[rVV10] trigonal ZnSiP2 (P3m1): mean density of states in a window of roughly ±0.2 eV centred on EF = 0.215 states/eV per atom, mean Fermi speed = 3.359 10⁵ m/s
[PBEsol] LaYV2O6 (P-3m1), spins alternating (0001) planes: calculated band gap Eg = 0.0 eV
[PBEsol] monoclinic Ta5MoC6 (C2/m): heat of formation = -0.5 eV atom⁻¹
[MACE-MPA-0 (machine-learned potential)] monoclinic RbH2PO4 (P2_1/m): heat of formation = -2.0 eV atom⁻¹; vs lab value: RbH2PO4 (I-42d): formation enthalpy -1569.7 kJ/mol (298 K)
[PET-OMat-S (machine-learned potential)] trigonal InAlP2 (P3m1): heat of formation = -0.4 eV atom⁻¹
[r2SCAN+D3(BJ)] trigonal W3NbS4Te4 (P3m1), +2.4% (0001) biaxial strain: volume per atom = 22 Å^3/atom
[PBEsol] Si3Ge3N8 (Pm): minimum distance from Si to its nearest neighbors = 1.729 angstrom, first-shell Si bond distance (max.) = 1.777 angstrom
[r2SCAN] monoclinic TaRuS4 (P2_1/c), P = 5 GPa: volume per atom = 16 Å^3/atom
[SevenNet-l3i5+D3(BJ) (machine-learned potential)] rhombohedral LuGa2AlS6 (R3): shear modulus (VRH average) = 27.48 GPa, VRH-averaged elastic modulus E = 74.61 GPa, elastic stiffness constant C11 = 139.3 GPa, elastic stiffness constant C12 = 79.56 GPa, elastic stiffness constant C13 = 55.69 GPa, elastic stiffness constant C33 = 128.3 GPa
[PET-MAD-S 1.6 (machine-learned potential)] monoclinic Ge2SSe3 (C2): volume per atom = 27 Å^3/atom
[r2SCAN] monoclinic InBAlAs3 (Cm) (remark: doubtful): average electron effective mass = 0.28 mₑ
[PBEsol] Si (C2/m), +3.6% uniaxial strain along [100]: unit-cell parameter a = 14.30 angstrom, b lattice parameter = 3.828 angstrom, length of lattice vector c = 6.265 angstrom, density ρ = 2.194 g cm⁻³, average distance from each atom to its closest neighbor = 2.343 angstrom, minimum distance from Si to its nearest neighbors = 2.310 angstrom; vs lab value: unstrained Si (diamond type, Fd-3m): density 2.33 g/cm³
[mBJ] monoclinic PbPS3 (P2_1/c): average electron effective mass = 0.67 mₑ
[PET-OMat-S (machine-learned potential)] CdCo3O4 (Cm) (remark: not the ground state): min. optical phonon freq. at Γ (imag. as negative) = 59.10 cm^-1
[PBE] monoclinic GeSi3O8 (C2/m), +0.5% (100) biaxial strain: volume per atom = 8 Å^3/atom
[MACE-MPA-0 (machine-learned potential)] orthorhombic GeSiO4 (Cmmm) (remark: without LO-TO splitting): highest optical phonon frequency at Γ = 859 cm^-1